| crystal | symmetry | theory | spin magnetisation [T] |
|---|---|---|---|
| Cr-Rh-Pt compound CrRh3Pt12 | P4/mmm, #123 | r²SCAN+SOC | 0.09 |